* calcite-type gallium orthoborate: MACE-MPA-0 (machine-learned potential) heat of formation -2.3 eV/atom
* CuAu-ordered InGaP2 in P-4m2: PBEsol atomic volume 23 Å3/atom
* NbWSe2S2 in P-6m2, 2 + 2 superlattice: PBE (remark: doubtful) density of states N(E) averaged over approximately EF ± 0.4 eV 0.416 states/eV per atom
* tungsten(IV) sulfide, 2D sheet, bilayer, 0° twist, S atop S: LDA E_vac − E_VBM 5.8 eV
* ordered InSe₀.₅S₀.₅, 2D sheet, 180°-twisted bilayer with Se in the hollow position: PBE+D3(BJ) lattice parameter a 3.942 Å, average nearest-neighbor distance 2.594 Å, z_max − z_min of the atomic positions 13.41 Å, center-to-center interlayer distance 8.143 Å
* Sn2SeS in Pmc21: LDA harmonic average of the effective mass of holes over crystal directions 0.328 m_e
* HfTiGe₂Si₂ in F222, no. 22, 1/1 SL: LDA computed band gap 0.0 eV
* titanium(IV) selenide, 2D sheet: PBE+D3(BJ) lattice parameter a 3.480 Å, average nearest-neighbor distance 2.549 Å, z_max − z_min of the atomic positions 3.137 Å
* ZrSnGeSiO₈ in Pm, no. 6, 1/1 SL: SevenNet-0 (machine-learned potential) heat of formation -2.2 eV/atom
* rock-salt silver monochloride in Fm3̄m, no. 225: PBE (remark: doubtful: it includes the strain energy of another functional's geometry) heat of formation -0.6 eV/atom [observed: formation enthalpy -127 kJ/mol (cubic, 298 K)]
* tungsten(IV) selenide, 2D sheet, 180°-twisted bilayer, Se-on-W stacking: r2SCAN E_vac − E_VBM 5.2 eV
* InGa3As2Sb2 in Pm: PET-OMAD-S (machine-learned potential) VRH shear modulus G 27.19 GPa, E_Hill 69.63 GPa
* platinum disulphide, 2D sheet, 2L, θ = 180°, S atop S: PBE E_vac − E_VBM 6.0 eV
* Al₂GaP₂As in Imm2, no. 44: HSE06@PBE computed band gap 2.1 eV
* ZnCdSeTe in Pmm2, no. 25, 3/3 SL: PBE+D3(BJ) effective mass of electrons 0.06 m_e
* ordered Hf₀.₅Zr₀.₅Cl₄ in P2, no. 3, 1/1 SL: LDA computed band gap 3.5 eV